DFT results

DFT-HSE06 gives GaTlLi₂Se₄ (I4̄2m) (shear strain of +3% between the [001] and [110] directions) a CBM effective mass of 0.17 mₑ.

DFT-r2SCAN gives Sn₈CuIn (C222) a DOS within ~0.2 eV of E_F of 0.462 states/eV per atom.

DFT-PBEsol predicts that GaKGeO₄ (I4̄) has a B_0 of 46 GPa.

DFT-HSE06 gives ordered MgAl₁.₅Ga₀.₅O₄ (R3̄m) (remark: doubtful: it includes the strain energy of another functional's geometry) a heat of formation of -2.92 eV/atom.

DFT-HSE06 predicts that PtCo₈ (I4/mmm) (using the Co₈Ni cell parameters) has a net magnetization of 1.76 μ_B/atom.

DFT-PBEsol gives Mg4CdBeS6 (P2/m) a heat of formation of -1.14 eV/atom.

DFT-PBEsol gives ordered NbPtGe₀.₅Si₀.₅ (Pmc2₁) a calculated electronic band gap of 0.00 eV.

DFT-HSE06 predicts that ZrPbSc₂O₆ (R3) has an absorption edge at α = 10 μm⁻¹ of 4.785 eV, a reflectivity at 589 nm of 14.57 %, a refractive index at 589 nm of 2.235, an imaginary part of the refractive index at 589 nm of 0.000, a refractive index at 193 nm of 2.979 and an imaginary part of the refractive index at 193 nm of 1.184.

SOGGA predicts that Mn3Fe3Co2Ni2 (P4mm) (-1.5% biaxial strain in the (001) plane) (remark: doubtful) has a DOS within ~0.2 eV of E_F of 1.357 states/eV per atom, a spin polarisation near the Fermi level of 15.65 % and a largest single-site spin moment (m_max) of 2.214 Bohr magnetons.

DFT (LDA) predicts that ilmenite SnCdO₃ (R3̄) has a cell volume per atom of 12.8 Å³ per atom.

MACE-MPA-0 (machine-learned potential) gives ordered Sc₀.₅Ga₀.₂₅Al₀.₂₅N (I4̄) a lowest zone-centre optic mode frequency (negative when imaginary) of 196.5 cm⁻¹.

DFT-r2SCAN gives PtLiRbF₆ (P3̄1m) a heat of formation of -1.75 eV/atom.

HISS gives AlPt₇ (Fm3̄m) (using the Hg₇Al cell parameters) a DOS within ~0.2 eV of E_F of 1.201 states/eV per atom.

DFT-PBEsol gives ZnRuY₂C (P4/mmm) (ε_biax = +2% in the (100) plane, all other strains zero) a DOS within ~0.2 eV of E_F of 0.323 states/eV per atom, a ΔE vs. the undeformed cell of 15.87 meV atom⁻¹ and a mean in-plane normal stress in the tension-positive convention of 6.558 GPa.

PBEsol+SOC predicts that TaV5Rh2 (P-4m2) (-1% biaxial strain in the (001) plane) has a calculated electronic band gap of 0.00 eV.

GFN1-xTB (tight binding) predicts that Ga₃BP₄ (I4̄2m) (I4̄2m ordered phase) has a cell volume per atom of 19.6 Å³ per atom.